[SCAN] Zn3Al (space group P-6m2): mean atomic volume = 14.6 Å3/atom
[rVV10] Ga4Se3S (space group Cm): formation energy per atom = -0.60 eV/atom